At the DFT-LDA level, Pb/Ta co-substituted rutile TiO2 (1 Pb and 2 Ta per 16 f.u., each replacing one Ti) (most stable of the configurations tested, unstressed P1 structure, axes as in ideal rutile with a ≤ b) (remark: the same calculation in PBEsol on the r2SCAN+rVV10 structure missed its lab check; the rutile cell can't hold a distortion that may lower it; the gap is narrow, which makes responses unsure) shows an ε∞ along a of 8.01, a high-frequency dielectric constant along b of 8.06 and a high-frequency dielectric constant along c of 8.96.
At the DFT-LDA level, rutile TiO2 with 1 Ti replaced by Ga and 1 O by Cl in a supercell of 16 formula units (lowest-energy configuration in the search, zero-stress geometry, symmetry Cm, a ≤ b along the parent rutile axes) (remark: the same calculation in PBEsol on the r2SCAN+rVV10 structure missed its lab check; the rutile cell can't hold a distortion that may lower it) shows an ε∞ along a of 6.86, a high-frequency dielectric constant along b of 6.86 and a high-frequency dielectric constant along c of 8.29.
At the PBEsol on r2SCAN+rVV10 geometries level, In-doped rutile TiO2 with 2 In replacing Ti and 1 O vacancy per 16 formula units (most stable of the configurations tested, unstressed P1 structure, axes as in ideal rutile with a ≤ b) (remark: this method missed its lab check; the rutile cell can't hold a distortion that may lower it) shows an ε∞ along a of 6.33, a high-frequency dielectric constant along b of 6.32 and a high-frequency dielectric constant along c of 7.41.
At the PBEsol on r2SCAN+rVV10 geometries level, a perovskite BaTiO3/CaTiO3 (110) superlattice (1 and 1 cation planes in turn, stress-free, space group Amm2, pseudocubic axes a ≤ b) (remark: this method missed its lab check; functionals give different forms of the perovskite cell) shows an ε∞ along a of 5.74, a high-frequency dielectric constant along b of 4.94 and a high-frequency dielectric constant along c of 5.75.
According to DFT-LDA, W/N co-substituted anatase TiO2 with 1 W on the Ti sublattice and 2 N on the O sublattice per 16 f.u. (lowest-energy config. found, stress = 0, SG Pm, ideal anatase axes a ≤ b) (remark: the same calculation in PBEsol on the r2SCAN+rVV10 structure missed its lab check) has an ε∞ along a of 7.01, a high-frequency dielectric constant along b of 7.35 and a high-frequency dielectric constant along c of 6.49.
According to DFT-LDA, perovskite-type CaTiO3 in which lanthanum replaces 4 of the calcium atoms and scandium replaces 4 of the titanium atoms in 8 formula units (SQS, no configurational averaging, zero stress, space group: P1, pseudocubic axes: a ≤ b ≤ c) (remark: the same calculation in PBEsol on the r2SCAN+rVV10 structure missed its lab check) has an ε∞ along a of 5.46, a high-frequency dielectric constant along b of 5.49 and a high-frequency dielectric constant along c of 5.52.
According to DFT-LDA, perovskite-type SrTiO3 in which bismuth replaces 1 of the strontium atoms and scandium replaces 1 of the titanium atoms in 8 formula units (one quasi-random cell, stress-free, space group R3, pseudocubic axes a ≤ b ≤ c) (remark: the same calculation in PBEsol on the r2SCAN+rVV10 structure missed its lab check) has an ε∞ along a of 5.97, a high-frequency dielectric constant along b of 5.97 and a high-frequency dielectric constant along c of 5.97.
According to PBEsol on r2SCAN+rVV10 geometries, rock-salt MgO co-substituted on the Mg site by 1 Ti and 2 Li in 16 formula units (most favorable arrangement found, cell and ions relaxed, space group I4/mmm, referred to pseudo-cubic axes a ≤ b ≤ c) (remark: this method missed its lab check) has an ε∞ along a of 3.47, a high-frequency dielectric constant along b of 3.46 and a high-frequency dielectric constant along c of 3.46.
According to PBEsol on r2SCAN+rVV10 geometries, Ba5Zr4O13 (Ruddlesden-Popper) (stress-free, space group Ccce, the ideal Ruddlesden-Popper cell's axes a ≤ b) (remark: this method missed its lab check; its symmetry isn't settled) has an ε∞ along a of 4.78, a high-frequency dielectric constant along b of 4.78 and a high-frequency dielectric constant along c of 4.81.
According to PBEsol on r2SCAN+rVV10 geometries, a (101) superlattice of rutile TiO2 and ZrO2 (2 and 2 cation planes in turn, stress-free, space group P21/c, the ideal rutile cell's axes) (remark: this method missed its lab check) has an ε∞ along a of 5.81, a high-frequency dielectric constant along b of 6.04 and a high-frequency dielectric constant along c of 6.72.
According to DFT (PBEsol), rutile TiO2 with 1 Ti replaced by Sb and 1 O by N in a supercell of 16 formula units (lowest-energy configuration in the search, zero-stress geometry, symmetry Cm, a ≤ b along the parent rutile axes) (remark: the same calculation in PBEsol on the r2SCAN+rVV10 structure missed its lab check) has an ε∞ along a of 7.09, a high-frequency dielectric constant along b of 7.09 and a high-frequency dielectric constant along c of 8.53.